formula & symmetry & method & theoretical band gap [eV] \\
\hline
ZnPo (zinc polonide) & F$\bar{4}$3m & HSE06 & 0.5 \\
BaIr$_{2}$Sn$_{2}$ & P4/nmm & HSE06 & 0.0 \\